a-InGaZnO (In:Ga:Zn = 1:2:1), O atom (bonded to 1 In, 1 Ga and 1 Zn; 3.28 Å from the defect) at an O vacancy holding one H (charge -1; as H on metal; the missing O was bonded to 1 In, 2 Ga and 1 Zn; nearest metals Ga at 1.8 Å, In at 2.0 Å, In at 2.2 Å, Zn at 2.5 Å and In at 3.2 Å); LAK on r2SCAN geometries (remark: such values missed their lab check; a learned potential made the glass; the structure isn't a minimum in HSE06; metals trap two of the electrons, and in HSE06 such forms are almost never as stable as charge +1); ¹⁷O C_Q 4.64 MHz
adsorbate-free Ru (0001) facet, Ti atom (in C4H12N2Ti; bonded to 2 N, and to 4 Ru of the surface) of the adsorbed product of the step Ti(NMe2)3* → Ti(NMe2)2* + NMe2* (earlier: Ti(NMe2)4 dissociates at its bond to NMe2), adsorbate coverage of 0.99 per nm²; r2SCAN ΔSCF on r2SCAN+rVV10 geometries (remark: not checked against measurements; the product may have lower forms; less sure for a transition metal in a compound); core-level Ti 2p3/2 binding-energy shift (relative to Ti bonded to 4 N in gaseous Ti(NMe2)4, after adding the adsorbate-free surface's work function) -1.27 eV; initial-state part of the Ti 2p3/2 shift (relative to Ti bonded to 4 N in gaseous Ti(NMe2)4, after adding the adsorbate-free surface's work function) 1.60 eV; final-state (screening) part of the Ti 2p3/2 shift (relative to Ti bonded to 4 N in gaseous Ti(NMe2)4, after adding the adsorbate-free surface's work function) -2.87 eV
fluorite-type CoSi2, Ge on the Si site (Ge(Si)); RPBE (remark: not checked against measurements); relaxation volume 3.2 Å^3; rate of change of formation energy with (001) in-plane biaxial tensile strain -26 meV/%; strain coefficient of the formation energy for uniaxial stress along [100], tension positive -8 meV/%
substrate-free ZrO2 film with a thickness of 8 cation layers, cut parallel to the (110) plane of the polar Pca21 crystal, polar c axis, 3 NH substituting for O per face in a 37 Å² surface cell; r2SCAN+rVV10 (remark: not checked against measurements; sensitive to the arrangement of H); average bond length d of NH with 3 cation neighbors on the higher-vacuum-level side 2.21 Å; average Bader charge of NH bonded to 3 cations on the surface with the higher vacuum level -1.20 e; average bond length of NH2 bonded to 1 cation on the surface with the higher vacuum level 2.09 Å; average Bader charge q(NH2) at sites with 1 nearest-neighbour cation on the face of higher vacuum level -0.64 e; mean bond distance from O to its 3 nearest-neighbor cations at the surface where the vacuum level is higher 2.12 Å; mean Bader charge on O atoms coordinated to 3 cations on the higher-vacuum-level face -1.34 e
hydroxylated anatase TiO2(001) surface (4.7 terminal OH/nm²), Ti atom (in Cl2HOTi; bonded to O and 2 Cl, and to 2 O of the surface) of the adsorbed product of the step O-TiCl3* + H2O → O-TiCl2(OH)* + HCl (earlier: TiCl4 binds at O-H and loses Cl as HCl), adsorbate coverage of 0.78 per nm²; HSE06 ΔSCF on r2SCAN+rVV10 geometries (remark: not checked against measurements; the real surface's full reconstruction is left out; the product may have lower forms; less sure, as electrons probably drifted into a level that the hole pulls down; less sure for a transition metal in a compound); titanium 2p3/2 core-electron binding energy shift (ΔCEBE) from Ti bonded to 4 Cl in gaseous TiCl4 -1.28 eV
gas-phase bond fission of Ta(CF3)Cl4 yielding Ta(CF3)Cl3 + Cl; B2GP-PLYP-D3(BJ)//ωB97X-D3(BJ) (remark: not checked against measurements); bond cleavage energy at 0 K 3.83 eV
the reaction CH2C(CH)N* → CH2C(C)N* + H* on Si-terminated hexagonal MoSi2(10-11); optB88-vdW//rev-vdW-DF2 (remark: not checked against measurements); reaction energy with each species adsorbed separately 0.28 eV
gaseous BBr3(CO)⁺, doublet, cation of: tribromo(carbonyl)boron; ωB97X-D3(BJ); E_ZPE 0.398 eV; lowest harmonic vibrational frequency 84 cm^-1; highest harmonic vibrational frequency 2374 cm^-1
layered hexagonal (held flat) GaN with Gd on 8.33% of the cation sites, clamped to the wurtzite phase's (0001) plane at 0% biaxial strain, one quasi-random Ga44Gd4N48 cell; HSE06 on r2SCAN+rVV10 geometries (remark: not checked against measurements); ΔE relative to the wurtzite film 511.2 meV per formula unit
hexagonal GeO2, W on the Ge site (W(Ge)); HSE06 hybrid DFT; nearest-neighbour W–O distance, charge state +2 1.76 Å; W off-site displacement, q = +2 0.02 Å; nearest-neighbour W–O distance, charge state +1 1.82 Å; W off-site displacement, q = +1 0.01 Å; nearest-neighbour W–O distance, charge state 0 1.90 Å; W off-site displacement, q = 0 0.06 Å
Si(100)-(2×1):H with one H per dimer atom, reaction Si-H* + B2H6 → Si-B2H5* + H2, supercell area of 1.18 nm²; ωB97M-V//r2SCAN+rVV10 (remark: r2SCAN+rVV10 missed its lab check on barriers; a lower path may exist; other bonds change too); activation barrier relative to the adsorbed state 1.82 eV; ETS relative to the separated reactants 1.56 eV
Cl⁻ production by DEA to gas-phase MoCl2(CO)3 with MoCl(CO)3 as the neutral fragment; r2SCAN-D4//ωB97X-D3(BJ) (remark: not checked against measurements; a ground state's spin is unsure); thermochemical threshold at 0 K -0.46 eV